DFT results

gaseous AuF2, name: gold difluoride by B2GP-PLYP-D3(BJ)//ωB97X-D3(BJ) (remark: not checked against measurements; an electronic state is unsure) => IE_ad 12.02 eV, VEA 4.27 eV
transition state in the aqueous cleavage of the In-N bond of InCl2(H2O)-NH2 (a cluster model of InN) by water, 3 further explicit waters, in pure water, hydrolysis; at this point: In-N breaks by B3LYP-D4/C-PCM => In(central)–N(leaving) bond length 3.005 Å, magnitude of the unstable-mode frequency 151 cm⁻¹
Ge (Fd-3m) substitutionally doped with 1.4×10²¹ cm⁻³ Sb (3.12 at.%), periodic array of neutral dopants, at the undoped r2SCAN lattice, no spin-orbit coupling, conduction band edge taken at L by HSE06 on r2SCAN geometries (remark: not checked against measurements) => v_doped/v_undoped (band velocity at the Fermi surface, supercell folding corrected) 1, spectral weight retained by the unfolded band at EF 98 %, Sb-projected weight of the band at EF 7.0 %, projected weight of the undoped band on the atom to be replaced, at the Fermi surface 3.1 %
SiO₂(101) surface in the α-cristobalite phase with a silanol number of 4.9 OH/nm² (single silanols), etch step (*CH2)(*O)2SiF + H2O(g) → (*CH2)(*O)SiF(OH) + *OH (H2O breaking the Si-O back bond; CH2 in place of one of the site's O neighbours), 1.63 nm² cell by transition-state theory on r2SCAN+rVV10 (remark: this method missed its lab check on barriers; a higher saddle may lie on the way) => decadic logarithm of the barrier-crossing frequency per vacant site in s⁻¹ from the gas at 1 Torr and 25 °C -16.4, decadic logarithm of the barrier-crossing frequency per vacant site in s⁻¹ from the gas at 1 Torr and 250 °C -8.7, decadic logarithm of the barrier-crossing frequency per vacant site in s⁻¹ from the gas at 1 Torr and 600 °C -4.5, common logarithm of the rate coefficient in s⁻¹ for crossing the barrier from the adsorbed state at 25 °C -16.3, common logarithm of the rate coefficient in s⁻¹ for crossing the barrier from the adsorbed state at 250 °C -4.4, common logarithm of the rate coefficient in s⁻¹ for crossing the barrier from the adsorbed state at 600 °C 1.8
beta-Ga₂O₃, Ge(Ga), in its lowest form at each charge by HSE06 (remark: not checked against measurements) => trace of the relaxation volume tensor for q = +1, EF at the VBM -0.8 Å3, defect relaxation volume in charge state +1 at EF = E_CBM 6.6 Å3, sensitivity of the defect formation energy to biaxial tensile strain in the (001) plane, charge state +1, electron chemical potential at the VBM 9 meV/%, strain derivative of the defect formation energy under uniaxial tension along [100], charge state +1, Fermi level at the VBM -1 meV/%
the reaction Sc(C2H5)Br2* → Sc(C2H4)Br2* + H* on Al/Sc-terminated Al3Sc(111) by harmonic transition-state theory on r2SCAN+rVV10//rev-vdW-DF2 (remark: the same calculation in rev-vdW-DF2 missed its lab check on barriers; the barrier may be too low, as DFT didn't follow the whole path) => base-10 logarithm of the forward reaction rate constant in s⁻¹ at 200 °C 5.3, base-10 logarithm of the forward reaction rate constant in s⁻¹ at 300 °C 6.7, base-10 logarithm of the forward reaction rate constant in s⁻¹ at 400 °C 7.7, log10 of the reverse rate constant in s⁻¹ at 300 °C, per site at unit coverages 7.0
amorphous multicomponent oxide with In, Ga and Zn cations in a mole ratio of 2:2:1, Ga atom (bonded to 4 O; 2.54 Å from the defect) at interstitial H (charge +1; as a hydroxyl; nearest metals Ga at 2.5 Å, Ga at 2.5 Å, In at 2.6 Å, Ga at 2.7 Å and In at 3.1 Å) by r2SCAN (remark: such values missed their lab check; a learned potential made the glass) => NQCC C_Q for Ga-71 -11.7 MHz, electric field gradient asymmetry parameter 0.38
reaction Cu(Cp)* → Cu(cyclo[CCHCHCHCH])* + H* on Al-terminated θ-CuAl2(001) by rev-vdW-DF2 (remark: this method puts whole depositions too far uphill) => ΔE of reaction with adsorbates at infinite separation 0.10 eV
dissociation of adsorbed NCCN into 2 adsorbed CN on Mo(110) by harmonic transition-state theory on r2SCAN+rVV10//rev-vdW-DF2 (remark: the same calculation in rev-vdW-DF2 missed its lab check on barriers) => base-10 logarithm of the forward reaction rate constant in s⁻¹ at 200 °C 8.8, base-10 logarithm of the forward reaction rate constant in s⁻¹ at 300 °C 9.6, base-10 logarithm of the forward reaction rate constant in s⁻¹ at 400 °C 10.2, log10 of the reverse rate constant in s⁻¹ at 300 °C, per site at unit coverages -0.5
clean Si(111)-2×2 with adatoms, band of the antisymmetric Si-H stretch of SiH3 bonded to Si (one mode per cell) at the reacting site after the step Si2H6(g) → Si2H5* + H* (at an adatom and the nearest rest atom (bare Si and bare Si)), 1.5 nm² cell by rev-vdW-DF2 (remark: not checked against measurements; the product may have lower forms) => integrated IR absorption intensity per cell, polarised along the surface normal 52 km/mol
Ru (P6₃/mmc), In solute atom at an Ru lattice site near the I1 SF on (0001) by PBEsol on r2SCAN geometries (remark: not checked against measurements; the reference site may not be converged) => E_seg at the site nearest the fault plane, negative for binding -0.526 eV
4H-SiC (P63mc), N on C's site next to O on C's site, 4H polytype, charge +1, C1 symmetry, atom: the defect's O, with 3 Si as neighbours by r2SCAN => highest single-atom vibrational wavenumber with all other atoms frozen 567 cm⁻¹, Einstein-oscillator wavenumber ν̃_E for one atom vibrating along its second-stiffest axis in an otherwise rigid lattice 543 cm⁻¹, lowest vibrational wavenumber from the single-atom partial Hessian (all other atoms frozen) 333 cm⁻¹
electron-impact cracking of IrOF₃ gas to IrOF₂⁺ + F + 2e⁻ by r2SCAN-D4//ωB97X-D3(BJ) (remark: not checked against measurements) => 0 K thermochemical threshold energy 13.52 eV
rutile TiO2, (110) film at +3% biaxial strain, space group Ima2, the ideal rutile cell's axes a ≤ b by LDA (remark: the same calculation in r2SCAN+rVV10 missed its lab check; the cell is polar, so this may be a frozen ferroelectric's response; r2SCAN+rVV10 missed a lab check of how strain shifts anatase's soft mode; undoped rutile TiO2 comes out much too soft) => a-axis soft-mode frequency 82 cm⁻¹, soft-mode frequency ωs in the b direction 82 cm⁻¹, frequency of the c-polarised soft phonon 72 cm⁻¹, a-axis soft-mode contribution normalized to the a-axis ionic dielectric constant 0.45, soft-mode fraction of the ionic dielectric constant along b 0.45, Δε_soft/ε_ion along c 0.53
F-substituted a-Al₂O₃ (initially bare, 7.2 O nm⁻² replaced, 2 F for each), reaction O(surface) + 2 HF(g) → 2 F(surface) + H2O(g), 1.11 nm² cell by RPA@PBEsol//r2SCAN+rVV10 (remark: not checked against measurements; a rebuilt layer, which a real surface needn't reach; one patch of a glass that a learned potential made; the slab may be too thin) => mean differential reaction energy over the range from zero to this coverage -1.85 eV
wurtzite ZnO with Mg on 33.3% of the cation sites, (0001) film at -1% biaxial strain, one quasi-random Zn32Mg16O48 cell, single domain by r2SCAN+rVV10 (remark: not checked against measurements) => elastic modulus C11 211 GPa, elastic modulus C12 128 GPa, elastic modulus C13 113 GPa, elastic modulus C33 220 GPa, elastic modulus C44 39 GPa